Calculated properties

amorphous InGaZnO4 of low density (4.75 g/cm³), O atom (bonded to 1 In and 2 Ga; 3.75 Å from the defect) at interstitial H (charge +1; as a hydroxyl; nearest metals Ga at 2.5 Å, In at 2.8 Å, In at 2.9 Å, In at 3.0 Å and In at 3.0 Å)
functional: r²SCAN
remark: such values missed their lab check; a learned potential made the glass; includes a lasting rearrangement of the glass
¹⁷O QCC (C_Q): 5.03 MHz
quadrupolar asymmetry parameter ηQ: 0.80

a-InGaZnO (In:Ga:Zn = 3:1:2), O atom (bonded to 2 In and 1 Zn; 3.15 Å from the defect) at an O vacancy (charge +2; the missing O was bonded to 1 In, 1 Ga and 2 Zn; nearest metals Zn at 2.3 Å, In at 2.7 Å, Zn at 2.7 Å, Ga at 2.9 Å and Ga at 3.3 Å)
functional: r²SCAN
remark: such values missed their lab check; a learned potential made the glass
¹⁷O QCC (C_Q): 4.58 MHz
quadrupolar asymmetry parameter ηQ: 0.44

a-InGaZnO (In:Ga:Zn = 1:1:2), O atom (bonded to 1 In and 3 Zn; 3.68 Å from the defect) at interstitial H (charge -1; as a hydroxyl; nearest metals Zn at 2.3 Å, In at 2.5 Å, In at 2.8 Å, Zn at 2.8 Å and Ga at 3.1 Å)
functional: r²SCAN
remark: such values missed their lab check; a learned potential made the glass; it may ionize in a larger cell; metals trap two of the electrons, and in HSE06 such forms are almost never as stable as charge +1; includes a lasting rearrangement of the glass; the sign means little, as η is near 1
¹⁷O QCC (C_Q): 1.55 MHz
quadrupolar asymmetry parameter ηQ: 0.94

a-InGaZnO (In:Ga:Zn = 2:1:2), O atom (bonded to 2 In, 1 Ga and 1 Zn; 2.53 Å from the defect) at an O vacancy holding one H (charge +1; as H on metal; the missing O was bonded to 1 In and 2 Ga; nearest metals Ga at 2.1 Å, Ga at 2.4 Å, In at 2.7 Å, Zn at 3.2 Å and Zn at 3.2 Å)
functional: r²SCAN
remark: such values missed their lab check; a learned potential made the glass
¹⁷O QCC (C_Q): -3.06 MHz
quadrupolar asymmetry parameter ηQ: 0.35

a-InZnO (In:Zn = 2:1), O atom (bonded to 2 In and 2 Zn; 3.99 Å from the defect) at an O vacancy (charge +2; the missing O was bonded to 3 In and 1 Zn; nearest metals Zn at 1.9 Å, In at 2.3 Å, In at 2.6 Å, In at 2.7 Å and In at 3.2 Å)
functional: LAK on r2SCAN geometries
remark: such values missed their lab check; a learned potential made the glass
¹⁷O QCC (C_Q): -2.12 MHz

a-Ga2O3, O atom (bonded to 4 Ga at 1.98 to 2.15 Å), quenched structure 2, no defects
functional: HSE06 on r2SCAN geometries
remark: such values missed their lab check; a learned potential made the glass; the sign means little, as η is near 1
¹⁷O QCC (C_Q): 2.78 MHz

amorphous In-Ga-Zn oxide (In:Ga:Zn = 2:2:1), O atom (bonded to 2 In and 1 Zn at 1.95 to 2.15 Å), defect-free, quenched sample 7
functional: r2SCAN with semicore states
remark: such values missed their lab check; a learned potential made the glass
¹⁷O QCC (C_Q): 6.25 MHz

amorphous In-Ga oxide (In:Ga = 1:1), O atom (bonded to 2 In and 1 Ga at 1.81 to 2.21 Å), defect-free, quenched sample 2
functional: r2SCAN with semicore states
remark: such values missed their lab check; a learned potential made the glass
¹⁷O QCC (C_Q): 4.27 MHz

a-InGaZnO (In:Ga:Zn = 4:2:3), O atom (bonded to 2 In and 1 Ga at 1.84 to 2.13 Å), quenched structure 1, no defects
functional: r2SCAN with semicore states
remark: such values missed their lab check; a learned potential made the glass
¹⁷O QCC (C_Q): 4.69 MHz

amorphous In-Ga-Zn oxide (In:Ga:Zn = 2:1:1), O atom (bonded to 1 In and 2 Ga; to 1 In, 2 Ga and 1 Zn without the defect; 2.15 Å from the defect) at an O vacancy (charge 0; the missing O was bonded to 2 In, 1 Ga and 1 Zn; nearest metals Zn at 1.4 Å, In at 2.3 Å, In at 2.4 Å, Ga at 2.4 Å and Zn at 3.5 Å)
functional: r²SCAN
remark: such values missed their lab check; a learned potential made the glass; it may ionize in a larger cell
¹⁷O QCC (C_Q): -3.78 MHz
quadrupolar asymmetry parameter ηQ: 0.75

a-InGaZnO (In:Ga:Zn = 1:2:1), O atom (neighbours Ga at 1.82 Å (which has 3 O), Zn at 1.93 Å (4 O), In at 2.08 Å (5 O); 2.62 Å from the defect) at an O vacancy holding one H (charge +1; as H on metal; the missing O was bonded to 1 In and 2 Ga; nearest metals Ga at 1.8 Å, In at 1.9 Å, Ga at 2.2 Å, Ga at 3.6 Å and Ga at 3.7 Å)
functional: r²SCAN
remark: such values missed their lab check; a learned potential made the glass; includes a lasting rearrangement of the glass
¹⁷O QCC (C_Q): 6.00 MHz
quadrupolar asymmetry parameter ηQ: 0.77

amorphous In-Ga-Zn oxide (In:Ga:Zn = 2:1:3), O atom (bonded to 2 In and 2 Zn at 1.97 to 2.23 Å), defect-free, quenched sample 2
functional: LAK on r2SCAN geometries
remark: such values missed their lab check; a learned potential made the glass
¹⁷O QCC (C_Q): 5.29 MHz

a-In2O3, O atom (bonded to 4 In; 3.08 Å from the defect) at an O vacancy holding two H (charge +2; as one H on metal and a hydroxyl; the missing O was bonded to 4 In; nearest metals In at 2.0 Å, In at 2.1 Å, In at 2.7 Å, In at 2.8 Å and In at 3.8 Å)
functional: HSE06 on r2SCAN geometries
remark: such values missed their lab check; a learned potential made the glass; the sign means little, as η is near 1
¹⁷O QCC (C_Q): 3.11 MHz

a-InZnO (In:Zn = 1:2), O atom (bonded to 3 In and 1 Zn; to 2 In and 1 Zn without the defect; 2.90 Å from the defect) at an O vacancy (charge 0; the missing O was bonded to 2 In and 2 Zn; nearest metals In at 2.0 Å, Zn at 2.0 Å, Zn at 2.1 Å, In at 2.4 Å and Zn at 3.4 Å)
functional: r²SCAN
remark: such values missed their lab check; a learned potential made the glass; it may ionize in a larger cell
¹⁷O QCC (C_Q): 3.60 MHz
quadrupolar asymmetry parameter ηQ: 0.84

a-GaZnO (Ga:Zn = 1:1), O atom (bonded to 2 Ga and 2 Zn; 3.48 Å from the defect) at interstitial H (charge -1; as a hydroxyl; nearest metals Ga at 2.4 Å, Ga at 2.5 Å, Zn at 2.5 Å, Ga at 2.7 Å and Ga at 2.9 Å)
functional: LAK on r2SCAN geometries
remark: such values missed their lab check; a learned potential made the glass; metals trap two of the electrons, and in HSE06 such forms are almost never as stable as charge +1; includes a lasting rearrangement of the glass
¹⁷O QCC (C_Q): -4.02 MHz

amorphous In-Ga-Zn oxide (In:Ga:Zn = 1:3:6), O atom (bonded to 1 In and 3 Zn; 3.85 Å from the defect) at an O vacancy (charge +2; the missing O was bonded to 1 In and 3 Zn; nearest metals Zn at 2.2 Å, In at 2.4 Å, Zn at 2.8 Å, Ga at 3.0 Å and Zn at 3.0 Å)
functional: r²SCAN
remark: such values missed their lab check; a learned potential made the glass
¹⁷O QCC (C_Q): -1.88 MHz
quadrupolar asymmetry parameter ηQ: 0.30

a-InGaZnO (In:Ga:Zn = 1:4:1), O atom (neighbours Ga at 1.85 Å (which has 4 O), Ga at 1.87 Å (4 O), Zn at 1.97 Å (5 O); 2.51 Å from the defect) at interstitial H (charge -1; as H on metal; nearest metals Ga at 1.6 Å, Zn at 2.5 Å, Ga at 2.7 Å, In at 2.9 Å and In at 3.3 Å)
functional: r²SCAN
remark: such values missed their lab check; a learned potential made the glass; usually not the lowest form at this charge
¹⁷O QCC (C_Q): 5.56 MHz
quadrupolar asymmetry parameter ηQ: 0.39

a-InGaZnO (In:Ga:Zn = 3:2:1), O atom (bonded to 3 In and 1 Ga; 2.72 Å from the defect) at interstitial H (charge -1; as H on metal; nearest metals Ga at 1.8 Å, In at 2.0 Å, Zn at 2.4 Å, In at 2.5 Å and Ga at 2.8 Å)
functional: HSE06 on r2SCAN geometries
remark: such values missed their lab check; a learned potential made the glass; usually not the lowest form at this charge; includes a lasting rearrangement of the glass; the sign means little, as η is near 1
¹⁷O QCC (C_Q): 2.45 MHz

a-InGaZnO (In:Ga:Zn = 5:1:6), O atom (bonded to 2 In and 2 Zn at 1.88 to 2.20 Å), quenched structure 1, no defects
functional: r²SCAN
remark: such values missed their lab check; a learned potential made the glass; the sign means little, as η is near 1
¹⁷O QCC (C_Q): 2.00 MHz
quadrupolar asymmetry parameter ηQ: 0.94

a-InGaO (In:Ga = 3:1), O atom (bonded to 2 In and 1 Ga; 2.89 Å from the defect) (the lower in coupling of 2 such) at an O vacancy holding one H (charge -1; as H on metal; the missing O was bonded to 1 In and 2 Ga; nearest metals Ga at 1.8 Å, In at 2.0 Å, Ga at 2.7 Å, Ga at 3.0 Å and Ga at 3.5 Å)
functional: LAK on r2SCAN geometries
remark: such values missed their lab check; a learned potential made the glass; it may ionize in a larger cell; metals trap two of the electrons, and in HSE06 such forms are almost never as stable as charge +1
¹⁷O QCC (C_Q): -4.76 MHz

a-InZnO (In:Zn = 1:3), O atom (bonded to 1 In and 3 Zn; 3.43 Å from the defect) at interstitial H (charge -1; as a hydroxyl; nearest metals Zn at 2.0 Å, Zn at 2.2 Å, Zn at 2.6 Å, In at 2.6 Å and Zn at 2.7 Å)
functional: r²SCAN
remark: such values missed their lab check; a learned potential made the glass; it may ionize in a larger cell; metals trap two of the electrons, and in HSE06 such forms are almost never as stable as charge +1
¹⁷O QCC (C_Q): -2.29 MHz
quadrupolar asymmetry parameter ηQ: 0.41

amorphous In-Zn oxide (In:Zn = 5:1), O atom (bonded to 3 In and 1 Zn; 3.59 Å from the defect) at interstitial H (charge +1; as a hydroxyl; nearest metals In at 2.4 Å, In at 2.5 Å, In at 2.6 Å, In at 2.8 Å and In at 3.3 Å)
functional: LAK on r2SCAN geometries
remark: such values missed their lab check; a learned potential made the glass
¹⁷O QCC (C_Q): 1.69 MHz

a-GaZnO (Ga:Zn = 5:1), O atom (bonded to 1 Ga and 3 Zn at 1.86 to 2.14 Å), quenched structure 2, no defects
functional: LAK on r2SCAN geometries
remark: such values missed their lab check; a learned potential made the glass
¹⁷O QCC (C_Q): 2.33 MHz

a-InGaZnO (In:Ga:Zn = 1:3:2), O atom (bonded to 2 Ga and 2 Zn; 3.48 Å from the defect) at interstitial H (charge +1; as a hydroxyl; nearest metals Ga at 2.4 Å, Zn at 2.6 Å, In at 2.6 Å, Ga at 2.7 Å and Zn at 2.9 Å)
functional: r²SCAN
remark: such values missed their lab check; a learned potential made the glass; the sign means little, as η is near 1
¹⁷O QCC (C_Q): -1.96 MHz
quadrupolar asymmetry parameter ηQ: 0.98